NaAlF₄ (Cmcm, orthorhombic)
functional: HSE
electronic permittivity: 1.80
refractive index: 1.34
birefringence: 0.005
reflectance below the gap: 0.021
electronic polarisability: 3.56 Å³ per formula unit

Ruddlesden-Popper Ba2SnO4 (I4/mmm)
functional: r²SCAN
electronic permittivity: 3.99
ionic permittivity: 13.4
refractive index: 2.00
birefringence: 0.027
reflectance below the gap: 0.111
electronic polarisability: 13.7 Å³ per formula unit

ZnGaAlTe3Se (P1)
functional: r²SCAN and r²SCAN+rVV10
electronic permittivity: 7.74
ionic permittivity: 2.57
refractive index: 2.78
birefringence: 0.079
reflectance below the gap: 0.222
electronic polarisability: 33.1 Å³ per formula unit

BaBeSiO₄ (Cm, monoclinic)
functional: HSE
electronic permittivity: 2.75
refractive index: 1.66
birefringence: 0.025
reflectance below the gap: 0.061
electronic polarisability: 8.41 Å³ per formula unit